{"formula": "NaPt₃Cd₂H", "sg": "#123", "xc": "r²SCAN", "average volume per atom [A^3/atom]": 14.9}